According to r2SCAN ΔSCF on r2SCAN+rVV10 geometries, a C atom (in CH3; bonded to 3 H, and to 2 Ru of the surface) of the adsorbed product of the step AlMe3 → AlMe2* + Me* on bare Ru(0001) (coverage 0.99 per nm²) (remark: not checked against measurements; the product may have lower forms) has a core-level C 1s binding-energy shift (relative to C bonded to 3 H and Al in gaseous AlMe3, after adding the adsorbate-free surface's work function) of -0.51 eV, an initial-state part of the C 1s shift (relative to C bonded to 3 H and Al in gaseous AlMe3, after adding the adsorbate-free surface's work function) of 2.75 eV and a final-state (screening) part of the C 1s shift (relative to C bonded to 3 H and Al in gaseous AlMe3, after adding the adsorbate-free surface's work function) of -3.26 eV.
According to transition-state theory with Eckart tunneling on ωB97M-V//ωB97X-D3(BJ), the gas-phase insertion SiCl(CH3)3 + SiH2 → CH3SiH2SiCl(CH3)CH3 (remark: this method missed its lab check on rates; may be far slower at low pressure) has a log10 of the rate constant in cm³ molecule⁻¹ s⁻¹ (100 °C, high-pressure limit) of -19.8, a log10 of the rate constant in cm³ molecule⁻¹ s⁻¹ (200 °C, high-pressure limit) of -18.6, a log10 of the rate constant in cm³ molecule⁻¹ s⁻¹ (300 °C, high-pressure limit) of -17.8 and a log10 of the rate constant in cm³ molecule⁻¹ s⁻¹ (400 °C, high-pressure limit) of -17.2.
At the PBEsol level, Sb_5 cluster adsorbed on Ta(110) (lowest-lying isomer found, unreacted with the support) (remark: the same calculation in r2SCAN+rVV10 missed its lab check) shows a binding energy per atom against isolated adatoms (positive if bound) of 0.05 eV, an energy to detach one atom as an isolated adatom of 0.13 eV, a binding energy per atom against free atoms (positive if bound) of 4.86 eV and an energy to split into adsorbed clusters of 3 and 2 atoms of 0.10 eV.
At the LDA on r2SCAN+rVV10 geometries level, the 180° ferroelectric domain wall parallel to (100) in the polar orthorhombic (Pca2_1) phase of HfO2 (tetragonal pattern retained, half-cell shift of the polar layers, ε_a = -3% and ε_b = 0% normal to the polar axis) (remark: not checked against measurements; the cell's two walls differ) shows a wall energy of 497.8 mJ/m² and a barrier for the whole wall to move one step (with oxygen staying in its cation tetrahedron) of 31.8 mJ/m².
At the HSE06 on r2SCAN geometries level, an O atom (bonded to 4 In; 3.85 Å from the defect) at interstitial H (charge -1; as a hydroxyl; nearest metals In at 2.6 Å, In at 2.7 Å, In at 2.8 Å, In at 2.9 Å and In at 2.9 Å) in indium zinc oxide (amorphous, 5 In per 1 Zn) (remark: such values missed their lab check; a learned potential made the glass; it may ionize in a larger cell; metals trap two of the electrons, and in HSE06 such forms are almost never as stable as charge +1; includes a lasting rearrangement of the glass) shows a quadrupole coupling C_Q of ¹⁷O of 2.78 MHz.
At the HSE06 level, titanium on the gallium site in beta-Ga2O3 (#12) (octahedral Ga site, +1 charge state) shows a distance from Ti to O (the 2 nearest O) of 1.87 Å, a stretching force constant between Ti and O (the 2 nearest O) of 10.1 eV/Å², a distance from Ti to O (the 3rd nearest O) of 1.92 Å, a stretching force constant between Ti and O (the 3rd nearest O) of 6.6 eV/Å², a distance from Ti to O (the 4th nearest O) of 2.01 Å and a stretching force constant between Ti and O (the 4th nearest O) of 3.6 eV/Å².
According to G0W0@r2SCAN + r2SCAN relaxation energies, the silicon interstitial in BN (#216) (remark: a lower state may be missing; the guest may have taken a host atom's site; an unsure finite-size correction; the host's gap may be too narrow; not converged with the cell's size; not checked against measurements) has a transition level above valence band (+4/+2) of 1.16 eV and a transition level above valence band (+2/0) of 3.32 eV.
At the r2SCAN+rVV10 level, an inhibitor layer of octylphosphonic acid (bound by OctPO3H2 → PC8H18O3* + ½ H2) on clean Cu(111) (1.48 nm² supercell, coverage of 0.7 molecules/nm²) shows a work function of 4.33 eV.
According to PBEsol, the band of the symmetric Si-H stretch of SiH2 bonded to Cl and Si (one mode per cell) at the reacting site after the step SiH2Cl2(g) → SiH2Cl* + Cl* (at an adatom and the nearest rest atom (bare Si and bare Si)) on clean Si(111)-2×2 with adatoms (cell covering 1.5 square nanometres) (remark: the product may have lower forms) has a mean length of the stretching bonds of 1.498 Å.
According to r2SCAN+rVV10, HF/AlN(10-10) (3.2 molecules nm⁻² adsorbed on the clean surface) (simulation cell with a 0.93 nm² cross-section parallel to the surface) (remark: from a provisional projection) has a mean H-N ICOHP (added H bonded to 1 N) of -8.61 eV and a mean H-N bond order ICOBI (added H bonded to 1 N) of 0.84.
At the ωB97M-V//ωB97X-D3(BJ) level, the gas-phase dissociation VCl3(SMe)⁻ → VCl2(SMe) + Cl⁻ (remark: not checked against measurements; far from the other functionals) shows a dissociation energy at 0 K of 3.25 eV.
According to ωB97M-V//ωB97X-D3(BJ), the gas-phase dissociation Mg(tBu)Cl⁻ → MgCl + tBu⁻ (remark: not checked against measurements) has a dissociation energy at 0 K of 2.84 eV.
According to TASK on r2SCAN+rVV10 geometries, a short-circuited Ir(001)/BaTiO3(001)/Ir(001) capacitor with a tetragonal P4mm film (17 cation planes thick, ending in BaO, fcc Ir strained to fit the film, abrupt single-domain model) (remark: the same calculation in HSE06 missed its lab check; carriers spilled into the film in r2SCAN+rVV10, so barriers and fields reflect a pinned band edge, not the interface) has an electron barrier (interface that the polarization points away from) of -0.28 eV, an electron barrier (interface that the polarization points toward) of 0.97 eV, a hole barrier (interface that the polarization points away from) of 2.92 eV and a hole barrier (interface that the polarization points toward) of 1.67 eV.
According to r2SCAN + transition-state theory with r2SCAN vibrations, Al3Ni5 (#65) (stoichiometric, a < b) (remark: this method missed its lab check on diffusion in compounds; a lower path may exist) has a Arrhenius activation energy at 300 °C of the net-transport (not tracer) diffusivity of whole formula units (along a) of 3.82 eV, a log10 of the net-transport (not tracer) diffusivity of whole formula units in cm²/s at 100 °C (along a) of -51.3, a log10 of the net-transport (not tracer) diffusivity of whole formula units in cm²/s at 300 °C (along a) of -33.4, a log10 of the net-transport (not tracer) diffusivity of whole formula units in cm²/s at 400 °C (along a) of -28.4, a prefactor of the net-transport (not tracer) diffusivity of whole formula units (along a) of 2 cm²/s and an activation volume of the net-transport (not tracer) diffusivity of whole formula units (along a) of 0.94 atomic volumes.
At the rev-vdW-DF2 level, a 3-atom Ru cluster on monolayer MoS2 (unreacted with the surface) (remark: the same calculation in r2SCAN+rVV10 missed its lab check) shows an energy of the heaped or upright form less the flat-lying form of 0.68 eV.
At the r2SCAN with half a core hole level, an O atom (of a hydroxyl; neighbours Ga at 1.92 Å (which has 4 O), Zn at 2.16 Å (5 O); H at 0.975 Å; 0.97 Å from the defect) at interstitial H (charge +1; as a hydroxyl; nearest metals Ga at 2.3 Å, Zn at 2.4 Å, Zn at 2.6 Å, In at 2.8 Å and In at 2.8 Å) in non-crystalline InGaZnO4 (broadening = 1 eV, energy calibrated to expt. ZnO peak) (remark: such values missed their lab check; a learned potential made the glass; includes a lasting rearrangement of the glass) shows an onset of the O K-edge absorption (where the cross-section reaches 0.25 Mb) of 533.44 eV, a centroid of the O K-edge absorption (over 528 to 548 eV) of 539.89 eV and a peak energy of the O K-edge absorption (the only peak) of 539.4 eV.
According to HSE06 on r2SCAN+rVV10 geometries, P42/nmc tetragonal HfO2 containing 6.25% indium and 6.25% niobium on the metal sites (σ = 0, single SQS configuration, Hf28In2Nb2O64) (remark: not checked against measurements; the tetragonal cell is distorted, and is tetragonal only on average) has a calculated band gap (counting any defect levels) of 4.71 eV.
According to DD-PBE0 on HSE06 geometries, the complex formed by a silicon-on-carbon antisite defect and a carbon monovacancy in 4H-SiC (#186) (4H polytype, charge +1, spin 1/2, on the quasi-cubic site of C and the quasi-cubic site of C, about C1 symmetry, nucleus: C with 4 Si at 1.86 to 1.91 Å, 4.96 Å from the atom with the most spin) has an isotropic ¹³C hyperfine coupling a of 27.0 MHz, an axial ¹³C hyperfine coupling b (A∥ = a + 2b) of 4.34 MHz and a net spin on the atom (in its Voronoi cell) of 0.043 electrons.
According to r2SCAN+rVV10//rev-vdW-DF2, Ti(C5H5)Cl3 (solid) (molecular crystal, space group P21/m, Z = 2 in the primitive cell) (remark: the same calculation in rev-vdW-DF2 missed its lab check on differences between like compounds; melting and decomposition are ignored; a very soft mode may overstate the entropy and pressure) has a log10 of the vapor pressure in Pa (25 °C) of -0.8, a log10 of the vapor pressure in Pa (50 °C) of 0.3, a log10 of the vapor pressure in Pa (100 °C) of 2.2, a log10 of the vapor pressure in Pa (150 °C) of 3.6 and a sublimation temperature at a vapor pressure of 1 Torr of 371 K.
At the PBE0-D3(BJ) level, the gas-phase reaction GaEt → GaH + C2H4 (remark: not checked against measurements) shows a reaction enthalpy at 298 K of 129.3 kJ/mol and a reaction entropy at 298 K and 1 bar of 120 J/(mol K).
At the LDA level, rock salt Ga0.75Sc0.25N with In on 4.17% of the cation sites (stress-free, one quasi-random Ga34Sc12In2N48 cell) (remark: not checked against measurements) shows a lattice constant a of 4.274 Å.
At the r2SCAN+rVV10 level, the reaction RuO4 → RuO3* + O* (dissociative adsorption) on bare Pt(111) (1.07 nm² cell) (remark: not checked against measurements; its electronic state is in doubt) shows a reaction energy (from the separated reactants to the product) of -2.40 eV and a reaction energy (from the separated reactants to the product, at the best site found) of -2.68 eV.
According to LAK on r2SCAN geometries, an In atom (bonded to 6 O at 2.14 to 2.24 Å) in amorphous InGaZnO_x (In/Ga/Zn molar ratio 2/1/1) (quenched sample no. 2, free of defects) (remark: such values missed their lab check, which had only other elements; a learned potential made the glass) has a quadrupole coupling C_Q of ¹¹⁵In of 113 MHz.
According to r2SCAN + spin-orbit coupling, orthorhombic RhSi (remark: not checked against measurements) has a ballistic conductance per area (across the (111) plane) of 0.315 ×10¹⁵ S/m² and a ballistic conductance per area (mean over all planes) of 0.255 ×10¹⁵ S/m².